With r2SCAN+U, we obtain for BaLaTi$_2$O$_6$ (space group No. 225) a net spin moment of 0.10 μB/atom.